Simulation summary

Formula; Functional; Remark; Result
AlHF(ads) → AlH(ads) + F(ads) on Al-terminated γ-TiAl(110); rev-vdW-DF2; -; "transition-state Al–F bond length for the bond being broken 3.35 Å; absolute value of the transition-state imaginary frequency, frozen slab 103 cm⁻¹; net charge on the adsorbate at the saddle point (Bader partitioning) -1.12 e; zero-point energy contribution to the forward activation barrier -0.03 eV"
AlH3F(ads) → AlH3(ads) + F(ads) on the W(110) surface; rev-vdW-DF2; -; "transition-state Al–F bond length for the bond being broken 3.49 Å; absolute value of the transition-state imaginary frequency, frozen slab 95 cm⁻¹; net charge on the adsorbate at the saddle point (Bader partitioning) -0.81 e; zero-point energy contribution to the forward activation barrier -0.05 eV"
AlHF* → AlH* + F* on Al/Co-terminated CoAl(110); rev-vdW-DF2; -; "transition-state Al–F bond length for the bond being broken 2.72 Å; absolute value of the transition-state imaginary frequency, frozen slab 126 cm⁻¹; net charge on the adsorbate at the saddle point (Bader partitioning) 0.05 e; zero-point energy contribution to the forward activation barrier -0.02 eV"
Al(CH3)F2(ads) → Al(CH3)F(ads) + F(ads) on the Ru(0001) surface; rev-vdW-DF2; -; "transition-state Al–F bond length for the bond being broken 2.86 Å; absolute value of the transition-state imaginary frequency, frozen slab 71 cm⁻¹; net charge on the adsorbate at the saddle point (Bader partitioning) -0.10 e; zero-point energy contribution to the forward activation barrier -0.04 eV"
AlCl2F* → AlCl2* + F* on Al/Rh-terminated RhAl(110); rev-vdW-DF2; -; "transition-state Al–F bond length for the bond being broken 3.08 Å; absolute value of the transition-state imaginary frequency, frozen slab 65 cm⁻¹; net charge on the adsorbate at the saddle point (Bader partitioning) -0.47 e; zero-point energy contribution to the forward activation barrier -0.03 eV"
Al(CH3)F2(ads) → Al(CH3)F(ads) + F(ads) on the Rh(111) surface; rev-vdW-DF2; the saddle has no imaginary mode on a rigid slab; "transition-state Al–F bond length for the bond being broken 2.87 Å; net charge on the adsorbate at the saddle point (Bader partitioning) 0.06 e; zero-point energy contribution to the forward activation barrier -0.04 eV"
Al(CH3)2ClF_ads → Al(CH3)2Cl_ads + F_ads on aluminum-terminated Al3Ti(110); rev-vdW-DF2; -; "transition-state Al–F bond length for the bond being broken 2.37 Å; absolute value of the transition-state imaginary frequency, frozen slab 166 cm⁻¹; net charge on the adsorbate at the saddle point (Bader partitioning) -1.13 e; zero-point energy contribution to the forward activation barrier -0.04 eV"
Al(C2H5)F* → Al(C2H5)* + F* on Al/Ni-terminated NiAl(110); rev-vdW-DF2; -; "transition-state Al–F bond length for the bond being broken 2.77 Å; absolute value of the transition-state imaginary frequency, frozen slab 60 cm⁻¹; net charge on the adsorbate at the saddle point (Bader partitioning) 0.03 e; zero-point energy contribution to the forward activation barrier -0.02 eV"
elementary step Al(CH3CH(CH2)CH3)F2* → F* + Al(CH3CH(CH2)CH3)F* on the Al termination of RuAl(100); rev-vdW-DF2; -; "transition-state Al–F bond length for the bond being broken 3.33 Å; absolute value of the transition-state imaginary frequency, frozen slab 103 cm⁻¹; net charge on the adsorbate at the saddle point (Bader partitioning) -0.69 e; zero-point energy contribution to the forward activation barrier -0.02 eV"
Al(CH3)2F* → Al(CH3)2* + F* on Al/Ir-terminated IrAl(110); rev-vdW-DF2; -; "transition-state Al–F bond length for the bond being broken 3.44 Å; absolute value of the transition-state imaginary frequency, frozen slab 27 cm⁻¹; net charge on the adsorbate at the saddle point (Bader partitioning) 0.11 e; zero-point energy contribution to the forward activation barrier -0.03 eV"